| Compound | Space group | Functional | Result |
|---|---|---|---|
| Na3GdCl6 | R-3, #148 | r2SCAN+rVV10 | formation energy -2.34 eV/atom |
| Ru2ZnSi2 | I4/mmm | r2SCAN | net magnetic moment 0.00 μB/atom |
| Rb2CuFeCl6 | P-3m1, #164 | r2SCAN+rVV10 | density 3.43 g/cm³; energy above competing phases -13 meV/atom; cohesive energy 3.43 eV/atom |
| Zr6Be7B16 | R-3m, #166 | r2SCAN | net magnetic moment 0.00 μB/atom |